Computed values

At the PET-MAD-S 1.6 (machine-learned potential) level, tetragonal ordered SnPbSe$_{0.5}$S$_{1.5}$ [P4/mmm, No. 123] (remark: doubtful: the cell and its end members may not have kept one structure) shows an E$_{mix}$ (ref. Pb$_{4}$SeS$_{3}$ and Sn$_{4}$SeS$_{3}$, both Pm$\bar{3}$m) of 10.05 meV per atom. At the PET-OMat-S (machine-learned potential) level, the (11$\bar{2}$0) surface of trigonal ordered In$_{0.5}$Ga$_{0.5}$P [P3m1, No. 156] (8.0 Å film) shows an E$_{surf}$ of 0.5 J m-2. At the PET-MAD-S 1.6 (machine-learned potential) level, the (100) surface of orthorhombic PdSeS [Pca2$_{1}$, No. 29] (5.7 Å film) shows an E$_{surf}$ of 0.8 J m-2. According to r²SCAN+D3(BJ), a sheet of α-ZrNI [Pmmn] (2 layers) has an electron affinity of 4.4 eV. At the DFT (PBE) level, Sr4Hf2ZrSnO12 [P2/m] (remark: doubtful: it includes the strain energy of another functional's geometry) shows an E$_{mix}$ (ref. Sr$_{2}$HfZrO$_{6}$ and Sr$_{2}$HfSnO$_{6}$, both Pmna) of -5.896 meV per atom. According to r²SCAN+D3(BJ)-ATM+SOC, the $\mathrm{v_{Se}}^{0}$ defect (site 2 of 4) in trigonal Hf$_{3}$SSe$_{4}$Te [P3m1, No. 156] (36-atom cell) has a DOS within ~0.4 eV of E$_{F}$ of 0.255 states/eV per atom. At the SCAN level, the (111) surface of silicon (12.6 Å film, hydrogen-capped) shows an electron affinity of 3.7 eV. At the LAK level, cubic hafnium niobium nitride Hf$_{3}$NbN$_{4}$ [Pm$\bar{3}$m, No. 221] shows a DOS within ~0.4 eV of E$_{F}$ of 0.383 states/eV per atom. At the PBE+D3(BJ) level, monoclinic BiSb$_{3}$Se$_{2}$Te$_{4}$ [Pm, No. 6] shows a mean interlayer distance of 9.761 Å. At the rev-vdW-DF2 level, the $\mathrm{Pd_{Au}}$ defect in yuanjiangite (AuSn) (25% Pd) shows a DOS within ~0.4 eV of E$_{F}$ of 0.369 states/eV per atom. According to DFT (PBEsol), tetragonal CsPbBr$_{2}$Cl [P4/mmm, No. 123] has an incompressibility of 23 GPa. At the MACE-MPA-0 (machine-learned potential) level, the $\mathrm{Ag_{Zn}}$ defect in tetragonal Ti-Zn-Ga compound TiZnGa$_{2}$ [P4/mmm, No. 123] (1 in 8) shows a substitution energy E$_{sub}$ of 0.5 eV.